According to r2SCAN meta-GGA, a (110)-oriented full-Heusler AlAu$_{2}$Sc surface (thickness t = 4.6 Å) has a surface energy of 1.2 J/m².
At the GGA-PBEsol level, a (11$\bar{2}$0)-oriented C$_{2}$MgSSc$_{4}$ surface (P$\bar{6}$m2, No. 187) (thickness t = 6.7 Å) shows a surface energy of 1.5 J/m².
According to EAM (force field), the (311) surface of L12 Ni3Fe (Pm-3m) (4.2 Å film) has a surface energy of 2.1 J/m².
At the GGA-PBEsol level, a (101)-oriented Ga$_{4}$NiTi$_{5}$ surface (P4/mmm, No. 123) (thickness t = 11.0 Å) shows a surface energy of 2.2 J/m².
At the AM05 level, a (110)-oriented Mg$_{3}$Ni$_{4}$Ti surface (P4/mmm, No. 123) (thickness t = 10.5 Å) (remark: doubtful: it includes the strain energy of another functional's geometry) shows a surface energy of 1.7 J/m².
According to GGA-PBEsol, a (111)-oriented CHf$_{2}$Ru$_{6}$ surface (Fm$\bar{3}$m, No. 225) (thickness t = 13.7 Å) has a surface energy of 2.8 J/m².
According to DFT-LDA, a (11$\bar{2}$0)-oriented AlCNbZr surface (P$\bar{3}$m1, No. 164) (thickness t = 8.0 Å) (remark: doubtful: it includes the strain energy of another functional's geometry) has a surface energy of 2.6 J/m².
According to HSE06 hybrid DFT, a (110)-oriented HfSc$_{4}$Y surface (Amm2, No. 38) (thickness t = 8.3 Å) (remark: doubtful: it includes the strain energy of another functional's geometry) has a surface energy of 1.4 J/m².
According to r2SCAN meta-GGA, the (110) surface of rock-salt ScSe (Fm-3m) (21.0 Å film) has a surface energy of 0.9 J/m².
According to r2SCAN meta-GGA, a (11$\bar{2}$0)-oriented AuLuSi surface (P$\bar{6}$m2, No. 187) (thickness t = 8.5 Å) has a surface energy of 1.6 J/m².
At the GGA-PBEsol level, the (100) surface of ScAg8 (I4/mmm) (8.6 Å film) shows a surface energy of 1.2 J/m².
At the GAM level, a (11$\bar{2}$0)-oriented ordered Hg$_{0.75}$Zn$_{0.25}$Se$_{0.5}$Te$_{0.5}$ surface (R3m, No. 160) (thickness t = 6.6 Å) (remark: doubtful: it includes the strain energy of another functional's geometry) shows a surface energy of 0.1 J/m².
According to HSE06 hybrid DFT, a (110)-oriented InNb$_{2}$Ru$_{3}$ surface (P4/mmm, No. 123) (thickness t = 4.5 Å) (remark: doubtful: it includes the strain energy of another functional's geometry) has a surface energy of 2.0 J/m².
According to r2SCAN+SOC, the (100) surface of CsCuBr3 (I4/mmm) (7.3 Å film) (remark: doubtful: it includes the strain energy of another functional's geometry) has a surface energy of 0.1 J/m².
At the GGA-PBEsol level, a (010)-oriented K$_{2}$RbSb$_{3}$Sn surface (Cm, No. 8) (thickness t = 4.3 Å) shows a surface energy of 0.3 J/m².
According to HSE06 hybrid DFT, a (110)-oriented Mg$_{4}$Rh$_{5}$Sc surface (P4/mmm, No. 123) (thickness t = 6.6 Å) (remark: doubtful: it includes the strain energy of another functional's geometry) has a surface energy of 1.7 J/m².
According to HSE06 hybrid DFT, a (311)-oriented platinum surface (thickness t = 3.5 Å) (remark: doubtful: it includes the strain energy of another functional's geometry) has a surface energy of 1.9 J/m². As measured, Pt (Fm-3m) has a mean surface energy of 2.28 J/m² (solid at melting point).
At the r2SCAN meta-GGA level, the (100) surface of CoGe (Pnma) (13.4 Å film) (remark: doubtful: the reference from which the result counts may be unsound) shows a surface energy of 1.8 J/m².
At the HISS level, a (11$\bar{2}$0)-oriented AgBaZn$_{2}$ surface (R3m, No. 160) (thickness t = 4.5 Å) (remark: doubtful: it includes the strain energy of another functional's geometry) shows a surface energy of 0.6 J/m².
At the BEEF-vdW level, a (10$\bar{1}$0)-oriented AlAu$_{2}$Hf surface (P6$_{3}$/mmc, No. 194) (thickness t = 3.8 Å) (remark: doubtful: it includes the strain energy of another functional's geometry) shows a surface energy of 1.5 J/m².
At the HSE06 hybrid DFT level, the (11-20) surface of Cs5AuAs2 (R-3m) (15.3 Å film) shows a surface energy of 0.2 J/m².
At the HISS level, a (11$\bar{2}$0)-oriented Sn$_{2}$SrTe$_{3}$ surface (P$\bar{3}$m1, No. 164) (thickness t = 9.0 Å) (remark: doubtful: it includes the strain energy of another functional's geometry) shows a surface energy of 0.3 J/m².
At the GGA-PBEsol level, a (010)-oriented ordered PbS$_{0.2}$Te$_{0.8}$ surface (C2/m, No. 12) (thickness t = 6.7 Å) shows a surface energy of 0.5 J/m².
According to WC, a (010)-oriented As$_{2}$Ba$_{2}$Pt surface (C2/m, No. 12) (thickness t = 8.5 Å) (remark: doubtful: it includes the strain energy of another functional's geometry) has a surface energy of 0.9 J/m².
According to GGA-PBEsol, a (100)-oriented AgPd$_{4}$Sn surface (C2/m, No. 12) (thickness t = 4.2 Å) has a surface energy of 1.7 J/m².
At the PET-OMAD-S (machine-learned potential) level, a (101)-oriented YTOS surface (I4/mmm, No. 139) (thickness t = 3.7 Å) shows a surface energy of 0.8 J/m².
At the HSE06 hybrid DFT level, a (010)-oriented C$_{6}$Nb$_{2}$Sc$_{3}$Ta surface (C2/m, No. 12) (thickness t = 4.8 Å) (remark: doubtful: it includes the strain energy of another functional's geometry) shows a surface energy of 3.5 J/m².
According to GGA-PBEsol, a (11$\bar{2}$0)-oriented ordered In$_{0.4}$Ga$_{0.6}$P$_{0.2}$Sb$_{0.8}$ surface (R3m, No. 160) (thickness t = 6.5 Å) has a surface energy of 0.5 J/m².
According to GGA-PBEsol, a (100)-oriented Ba$_{4}$BiOSb surface (I4mm, No. 107) (thickness t = 13.0 Å) has a surface energy of 0.6 J/m².
According to DFT-LDA, a (100)-oriented Cd$_{2}$MgO$_{3}$ surface (Cmc2$_{1}$, No. 36) (thickness t = 5.3 Å) (remark: doubtful: it includes the strain energy of another functional's geometry) has a surface energy of 1.1 J/m².
According to r2SCAN+D4, a (010)-oriented As$_{2}$Ga$_{2}$InSb surface (Cm, No. 8) (thickness t = 4.2 Å) has a surface energy of 0.6 J/m².
According to r2SCAN+rVV10, a (11$\bar{2}$0)-oriented Ag$_{2}$Al$_{2}$Cu surface (R3m, No. 160) (thickness t = 7.1 Å) (remark: doubtful: it includes the strain energy of another functional's geometry) has a surface energy of 1.3 J/m².